DFT results

Calculations on Zn4La2CaSi4 [Immm] with DFT-r2SCAN yield a permittivity at 633 nm (ε1) of 9.9 and a permittivity at 633 nm (ε2) of 21. With DFT-r2SCAN, we obtain for Pt5Ni7 [C2/m] a magnetisation of 0.59 T and a spin polarisation at Fermi level of -65 %. Calculations on GaInAu3Sb [P2_1/m] with DFT-r2SCAN yield an electrons per atom (filled shells, Ga 4s) of 1.4, a band centre from the Fermi level (filled shells, Ga 4s) of -6.14 eV, an electrons per atom (filled shells, Ga 4p) of 2.0, a band centre from the Fermi level (filled shells, Ga 4p) of -4.34 eV, an electrons per atom (filled shells, Sb 5s) of 1.8 and a band centre from the Fermi level (filled shells, Sb 5s) of -9.17 eV. Calculations on GaFe4Nb [F-43m] with DFT-r2SCAN yield a unscreened plasma energy of free electrons of 2.85 eV, a lowest plasmon of 16.80 eV, a sunlight absorbed by an opaque piece of 40 %, a daylight through a 10 nm film of 18 % and a mean interband ε2 from 800 to 2500 nm of 46. Calculations on SnPuRbS3 [P2_1/m] with r²SCAN+rVV10 yield a band centre from the valence band top (filled shells, Sn 5s) of -6.48 eV, an electrons per atom (filled shells, Sn 5p) of 1.9, an electrons per atom (filled shells, S 3p) of 4.7 and a band centre from the valence band top (filled shells, S 3p) of -3.04 eV. Calculations on IrLa5S4 [I4/mmm] with r²SCAN+rVV10 yield a mean interband ε2 from 800 to 2500 nm of 19. Calculations on MgZnS2 [Cm] with DFT-r2SCAN yield a bulk modulus of 68 GPa. Calculations on CdNd2Ge2 [P4/mbm] with DFT-r2SCAN yield a shear modulus of 44.8 GPa, a Young's modulus of 112 GPa, a Poisson ratio of 0.25, a density of 7.44 g/cm³, a hydrostatic bulk modulus of 73.2 GPa and a universal anisotropy index of 1.1.